Computed values

## isolated slab with 6 metal-atom layers built from bulk ferroelectric Pca21 HfO₂ in the (010) orientation, polar c axis, 2 O adsorbed as peroxide per 26 Å² cell on each surface
r²SCAN+rVV10 results
remark: not checked against measurements
interlayer relaxation between cation layers 1 and 2 relative to the bulk (numbered from the surface with the higher vacuum level): 0.6 %
interlayer relaxation between cation layers 2 and 3 relative to the bulk (numbered from the surface with the higher vacuum level): -0.1 %
interlayer relaxation between cation layers 3 and 4 relative to the bulk (numbered from the surface with the higher vacuum level): 0.3 %
interlayer relaxation between cation layers 4 and 5 relative to the bulk (numbered from the surface with the higher vacuum level): -0.5 %
interlayer relaxation between cation layers 5 and 6 relative to the bulk (numbered from the surface with the higher vacuum level): 4.1 %

## isolated slab with 8 metal-atom layers built from bulk ferroelectric Pca21 ZrO₂ in the (101) orientation, polarization along c, NH₃ adsorbed on both sides, 1 per side per 37 Å² surface cell
r²SCAN+rVV10 results
remark: not checked against measurements; it may have no barrier to the lower form; only metastable
percentage change from bulk in the separation of cation layers 1 and 2 (labelled from the positively polarised face): -16.5 %
percentage change from bulk in the separation of cation layers 2 and 3 (labelled from the positively polarised face): 13.0 %
percentage change from bulk in the separation of cation layers 3 and 4 (labelled from the positively polarised face): -5.8 %
percentage change from bulk in the separation of cation layers 4 and 5 (labelled from the positively polarised face): 2.4 %
percentage change from bulk in the separation of cation layers 5 and 6 (labelled from the positively polarised face): 0.3 %
percentage change from bulk in the separation of cation layers 6 and 7 (labelled from the positively polarised face): 6.7 %

## isolated slab with 7 metal-atom layers built from bulk ferroelectric Pca21 Hf₀.₅Zr₀.₅O₂ in the (010) orientation, polar axis: c, ordering: alternate Hf and Zr planes, adsorbates: none
r²SCAN+rVV10 results
remark: this method missed its lab check
interlayer relaxation between cation layers 1 and 2 relative to the bulk (numbered from the surface with the higher vacuum level): -1.1 %
interlayer relaxation between cation layers 2 and 3 relative to the bulk (numbered from the surface with the higher vacuum level): 8.3 %
interlayer relaxation between cation layers 3 and 4 relative to the bulk (numbered from the surface with the higher vacuum level): -0.4 %
interlayer relaxation between cation layers 4 and 5 relative to the bulk (numbered from the surface with the higher vacuum level): -0.2 %
interlayer relaxation between cation layers 5 and 6 relative to the bulk (numbered from the surface with the higher vacuum level): 0.4 %
interlayer relaxation between cation layers 6 and 7 relative to the bulk (numbered from the surface with the higher vacuum level): -3.1 %